First-principles data

According to r²SCAN, Ca2SnO2S2 (C2/m, no. 12) has a high-frequency edge of the phonon DOS of 660 cm-1, a zone-center wavenumber ν_LO of the highest longitudinal mode of 660 cm-1, a first moment of the normalized phonon density of states of 259 cm-1, a Debye temperature from the mean phonon frequency of 496 K, a largest frequency gap in the phonon band structure of 67 cm-1 and a ZPE of 48.1 meV per atom.